Calculated properties

vdW-DF-cx gives Mg2Ga4SnGeN8 (Amm2) (remark: doubtful: it includes the strain energy of another functional's geometry) an alloy formation enthalpy from the Pmm2 parent compounds MgGa$_{2}$SnN$_{4}$ and MgGa$_{2}$GeN$_{4}$ of 5.853 meV per atom.